Simulation summary

trigonal LaCrP2O8 (space group P-3) / r²SCAN+U / rms displacement along one axis at 298 K (La) 0.099 Å / rms displacement along one axis at 298 K (Cr) 0.062 Å / rms displacement along one axis at 298 K (P) 0.065 Å / rms displacement along one axis at 298 K (O) 0.093 Å